DFT results

Task: estimate the r²SCAN result for the (103) surface of PrRu2Si2 (P4/nmm).
Answer: surface formation energy 1.46 J m⁻²

Q: What does r²SCAN+rVV10 give for a rhombohedral bismuth(0001) slab (R-3m)?
A: The surface formation energy is 0.31 J m⁻².
In experiments on Bi (phase not stated), the mean surface energy is 0.5 J/m² (513 K).

Q: What does r²SCAN+rVV10 give for the (100) surface of CdZn3Sb2N6 (P21)?
A: The surface formation energy is 1.50 J m⁻².

Q: What does r²SCAN give for the (111) surface of Ni3Ga3Ge4 (Im-3m) (no spin)?
A: The surface formation energy is 0.74 J m⁻².